crystal	symmetry	theory	remark	result
CsInTe2	I-4m2	PBEsol	-	hole mass (harmonic mean over directions) 0.734 m_e; shear modulus (Hill average) 12.44 GPa; Young's modulus (Hill average) 31.61 GPa; elastic constant C11 49.20 GPa; elastic constant C12 7.76 GPa
SrSnSO6	P312	vdW-DF2	-	hole mass (harmonic mean over directions) 4.520 m_e; shear modulus (Hill average) 46.89 GPa; Young's modulus (Hill average) 121.0 GPa; elastic constant C11 213.9 GPa; elastic constant C12 102.8 GPa
ZrGeO4	Cmmm	r2SCAN	-	hole mass (harmonic mean over directions) 1.716 m_e
ScAsS2	P1	r2SCAN	-	hole mass (harmonic mean over directions) 0.769 m_e; shear modulus (Hill average) 16.39 GPa; Young's modulus (Hill average) 41.61 GPa; Poisson's ratio (Hill average) 0.270; longitudinal speed of sound in a polycrystal 4.053 km/s
GaAl2As2Sb	Imm2	r2SCAN	doubtful	hole mass (harmonic mean over directions) 0.209 m_e
Hg3GeO4	P1	HSE06+D3(BJ)	doubtful	hole mass (harmonic mean over directions) 1.014 m_e
ScLu2AlO6	C2/m	r2SCAN+D3(BJ)-ATM	-	hole mass (harmonic mean over directions) 1.293 m_e
ordered AlP0.2Sb0.8	R3m	PBEsol	doubtful: the gap is so narrow that the bands may be inverted	hole mass (harmonic mean over directions) 0.192 m_e
YSbO3	R3m	PBEsol	-	hole mass (harmonic mean over directions) 2.075 m_e; shear modulus (Hill average) 24.23 GPa; Young's modulus (Hill average) 65.17 GPa; elastic constant C11 146.5 GPa; elastic constant C12 91.30 GPa
MgSiO3	Ibam	LDA	-	hole mass (harmonic mean over directions) 2.063 m_e
BaBS3	P1	AM05	doubtful	hole mass (harmonic mean over directions) 1.861 m_e
Ba4SeS2Te	Pmmm	r2SCAN	-	hole mass (harmonic mean over directions) 0.519 m_e; highest zone-centre vibration of the computed cell 195.5 cm⁻¹; energy of mixing from Ba4Se3Te and Ba4S3Te in the Pmmm structure 15.59 meV/atom